Computed values

## Si(111) with one Si-H bond per outermost atom, of which 5.2 per nm² are converted to Si-F, recoil ejection of SiF from the surface, kick along the outward normal to the group SiF as a whole, which has 3 Si-Si bonds to the surface and whose Si lies 1.62 Å below the highest atom, 1.15 nm² cell at 0 K, one trajectory after a recoil of 7.459 eV
r²SCAN molecular dynamics results
largest force drawing SiF back toward the surface: 4.79 eV/Å
SiF rise at max. force: 1.11 Å
ejection angle from the surface normal as the SiF clears the surface: 1 °
lateral center-of-mass kinetic energy of SiF upon detachment from the surface: 0.00 eV
rovibrational kinetic energy of SiF as it clears the surface: 0.00 eV
kinetic energy in the slab upon escape of the SiF species: 0.96 eV